First-principles data

1. YbNi2P2 (space group Fmmm, orthorhombic): MACE-MPA-0 (machine-learned potential) polycrystalline shear modulus in the Voigt-Reuss-Hill approximation 70.92 GPa, Young's modulus (Voigt–Reuss–Hill average) 180.1 GPa, elastic modulus C11 251.0 GPa, elastic modulus C12 51.93 GPa, elastic modulus C13 93.77 GPa, elastic modulus C33 191.7 GPa
2. AgCu2Sn4 (space group R-3m, rhombohedral): PBEsol polycrystalline shear modulus in the Voigt-Reuss-Hill approximation 25.32 GPa, Young's modulus (Voigt–Reuss–Hill average) 68.63 GPa, elastic modulus C11 109.3 GPa, elastic modulus C12 68.95 GPa, elastic modulus C13 57.89 GPa, elastic modulus C33 123.2 GPa